{"compound": "Fe5Te4", "space_group": "C2/m", "method": "DFT-r2SCAN", "density of states at the Fermi energy [per eV per atom]": 0.38}
{"compound": "La7CoPt4", "space_group": "Cm", "method": "DFT-r2SCAN", "density of states at the Fermi energy [per eV per atom]": 0.71}
{"compound": "YGa4Al", "space_group": "Pmma", "method": "DFT-r2SCAN", "density of states at the Fermi energy [per eV per atom]": 0.33}
{"compound": "Sr4Pd", "space_group": "Pm-3m", "method": "DFT-r2SCAN", "density of states at the Fermi energy [per eV per atom]": 0.68}
{"compound": "ZrNbMo2", "space_group": "P4/mmm", "method": "DFT-r2SCAN", "density of states at the Fermi energy [per eV per atom]": 1.07}
{"compound": "Y3Pt2Ga7", "space_group": "Cmmm", "method": "DFT-r2SCAN", "density of states at the Fermi energy [per eV per atom]": 0.36}
{"compound": "Ba2Sr4Sb3O2", "space_group": "I4/mmm", "method": "r2SCAN+rVV10", "density of states at the Fermi energy [per eV per atom]": 0.48}
{"compound": "YMn6Ga2Sn4", "space_group": "P6/mmm", "method": "DFT-r2SCAN", "density of states at the Fermi energy [per eV per atom]": 0.41}
{"compound": "Sc2FeSi2", "space_group": "C2/m", "method": "DFT-r2SCAN", "density of states at the Fermi energy [per eV per atom]": 0.39}
{"compound": "Sr2MgZn6", "space_group": "P-3m1", "method": "DFT-r2SCAN", "density of states at the Fermi energy [per eV per atom]": 0.49}
{"compound": "CeNiZn2", "space_group": "Cmcm", "method": "DFT-r2SCAN", "density of states at the Fermi energy [per eV per atom]": 0.87}
{"compound": "BiInS2", "space_group": "R-3m", "method": "r2SCAN+rVV10", "density of states at the Fermi energy [per eV per atom]": 0.011}